First-principles data

SiC$_3$ (P31m) by PET-OMAD-S (machine-learned potential) -> bulk modulus B 285 GPa
CGe$_{12}$Si$_3$ (P3m1) by GGA-PBEsol -> volume per atom 20.9 Å^3/atom
In$_3$NPAs (P3m1) by LDA (remark: doubtful: it includes the strain energy of another functional's geometry) -> E$_f$ -0.01 eV atom⁻¹
InAl2As2P (P3m1) by r²SCAN -> crystal density 4.066 g cm⁻³, average nearest-neighbor distance ⟨d$_{NN}$⟩ 2.466 Å, lattice parameter along the a axis 4.060 Å, length of lattice vector c 10.00 Å, avg. NN distance at the P site (4 neighbors) 2.475 Å
In$_3$AlSb$_2$As$_2$ (C2) by optB86b-vdW -> calculated bandgap 0.00 eV
Ti4Mn (I4/m) by GGA-PBEsol -> DOS near E$_F$ (about ±0.2 eV) 1.184 states/eV per atom, polycrystalline shear modulus in the Voigt-Reuss-Hill approximation 50.03 GPa, E$_{VRH}$ 133.5 GPa, elastic constant C$_{11}$ 202.1 GPa, elastic constant C$_{12}$ 103.1 GPa, elastic constant C$_{13}$ 82.42 GPa
MoCu$_2$ (P6/mmm) by HSE -> DOS near E$_F$ (about ±0.2 eV) 0.679 states/eV per atom, average electron speed at the Fermi level 3.864 10⁵ m/s, polycrystalline shear modulus in the Voigt-Reuss-Hill approximation 84.38 GPa, E$_{VRH}$ 220.8 GPa, elastic constant C$_{11}$ 313.4 GPa, elastic constant C$_{12}$ 132.9 GPa
Sr$_2$AuAg (P4/mmm) by HSE -> DOS near E$_F$ (about ±0.2 eV) 0.703 states/eV per atom, average electron speed at the Fermi level 5.613 10⁵ m/s, polycrystalline shear modulus in the Voigt-Reuss-Hill approximation 15.69 GPa, E$_{VRH}$ 40.11 GPa, elastic constant C$_{11}$ 55.68 GPa, elastic constant C$_{12}$ 17.62 GPa